DFT results

alpha-PbO2-type O<sub>2</sub>Sn, (001)-oriented surface, t<sub>film</sub> = 7.9 Å by LAK (remark: doubtful: it includes the strain energy of another functional's geometry) => surface energy 1.80 J/m²
AgAuNiPd (space group Cm) by SevenNet-l3i5 (machine-learned potential) => formation energy 0.04 eV per atom
Al<sub>5</sub>As<sub>3</sub>P<sub>2</sub> (space group Cm), neutral point defect V<sub>P</sub> (site 1 of 2), 30 atoms/cell by DFT-PBE (remark: doubtful) => net spin moment of the cell 0.333 μB, largest spin moment on one atom 0.028 μB
Br<sub>2</sub>Li<sub>4</sub>Se<sub>2</sub>Sr (space group P4/mmm), point defect Cl<sub>Se</sub>, 1 out of 8 by DFT (LDA) (remark: doubtful: it includes the strain energy of another functional's geometry) => substitution energy 0.34 eV
Ge<sub>5</sub>N<sub>8</sub>Si (space group I-4) by DFT-r2SCAN => electron effective mass 0.24 electron masses
Ge<sub>2</sub>TaTi (space group Amm2) by DFT-PBE => bulk modulus 144 GPa
AuIrSn<sub>2</sub>Zr<sub>2</sub> (space group R3m), (11-20)-oriented surface, t<sub>film</sub> = 4.5 Å by DFT-PBEsol => ionization energy 4.18 eV
SbAs7S12 (space group Pm) by PBE+D3(BJ) => volume 21.1 Å³ per atom
InGa2Al2As5 (space group R3m) by DFT-PBEsol => electron effective mass 0.04 electron masses
Ge<sub>3</sub>N<sub>8</sub>Sn<sub>3</sub> (space group Pm) by DFT-PBEsol => lattice constant a 8.273 Å, lattice constant b 3.243 Å, lattice constant c 8.451 Å
LaAgZnAs2 (space group P3m1), (11-20) surface, 6.4 Å film by DFT-PBEsol => surface energy 0.83 J/m²
FeB-type SiTi (space group Pnma), (100)-oriented surface, t<sub>film</sub> = 9.8 Å by DFT-PBEsol (remark: doubtful: it includes the strain energy of another functional's geometry) => surface energy 2.54 J/m²